Simulation summary

orthorhombic Ba1 La1 Pd1 Se3 (#63) | r2SCAN+rVV10 | lightness in the CIE L*a*b* color space: 52 | a*: 5 | CIELAB yellow-blue coordinate b*: -11 | CIELAB chroma C*: 12
HfAuZn11 (C2/m) | r²SCAN | C44: 76.9 GPa | C55: 65.4 GPa | C66: 62.2 GPa | C15: -2.2 GPa | C25: -1.4 GPa | C35: -4.5 GPa
rhombohedral C1 Hf1 Ti1 Zn1 (#160) | r²SCAN | C11: 291 GPa | C12: 77.5 GPa | C13: 62.2 GPa | C33: 197 GPa | C44: 48.4 GPa | C14: 50.3 GPa
Zr5TaRu6 (Immm) | r²SCAN | reflectance at 450 nm: 50 % | reflectance at 550 nm: 50 % | reflectance at 633 nm: 53 % | reflectance at 650 nm: 53 %
hexagonal As1 Au2 Ba2 Sb1 (#187) | r2SCAN+rVV10 | real relative permittivity (n² − k²) at 633 nm: 15 | absorptive part ε2 of the complex permittivity for 633 nm light: 16
cubic ye'elimite (Ca4Al6O12(SO4)) (#217) | r2SCAN with spin–orbit coupling | r2SCAN band gap with spin-orbit coupling: 4.75 eV
monoclinic Na2Si3O7·H2O (#14) | r2SCAN shifted to the HSE06 gap | index of refraction at 589 nm along a principal axis tilted 4° from a: 1.49 | refractive index (589 nm, nearly ⊥ ab plane): 1.50 | index of refraction along b at a wavelength of 589 nm: 1.50
orthorhombic Ca3 Co2 O7 (#36) | r2SCAN+U | E_f: -2.13 eV per atom
tetragonal Ge1 Ni2 Sc5 (#140) | r²SCAN | mean net atomic charge of Sc from Bader analysis: 1.34 e | mean net atomic charge of Ni from Bader analysis: -2.05 e | mean net atomic charge of Ge from Bader analysis: -2.42 e
cubic Cu3 Na1 S4 V1 (#215) | r²SCAN | E_f: -0.75 eV per atom
KRhBeH6 (P312) | r²SCAN | splitting of the top two valence bands: 0.00 eV
cubic Cu1 Mn1 Pd2 (#225) | r²SCAN | C11: 182 GPa | C12: 142 GPa | C44: 97.0 GPa
tetragonal Ag2 Cs1 F7 Hg2 (#139) | r²SCAN | density of states at the Fermi level: 0.026 per eV per atom
tetragonal Sb3 Sc2 Zr1 (#139) | r2SCAN+rVV10 | ε2^inter(0.5 eV): 13 | ε2^inter(0.75 eV): 12 | ε2^inter(1 eV): 11 | ε2^inter(1.25 eV): 11 | ε2^inter(1.5 eV): 12 | ε2^inter(2 eV): 14
TiRh4In3 (I4/mmm) | r²SCAN (remark: metallic, and in good metals electrons carry most of the heat) | B/G ratio: 2.51 | longitudinal sound velocity: 5.15 km/s | S-wave velocity VS: 2.63 km/s | average sound velocity: 2.94 km/s | Debye temp.: 348 K | minimum phonon thermal conductivity: 0.91 W m-1 K-1
orthorhombic Hg1 Mg1 S4 Sn1 (#74), 119Sn Mössbauer parameters | r²SCAN | isomer shift (IS) at the Sn site relative to CaSnO3 or SnO2: 1.15 mm/s | ΔEQ(Sn): 0.60 mm/s | electric field gradient (EFG) Vzz at tin nuclei: -6.98 ×10²¹ V/m² | tin electric field gradient (EFG) asymmetry parameter: 0.43